| Compound | Space group | Case | Method | Volume [Å³/atom] |
|---|---|---|---|---|
| CeSnO4 | P4/mmm | -3% biaxial strain in the (001) plane | r2SCAN | 11.7 |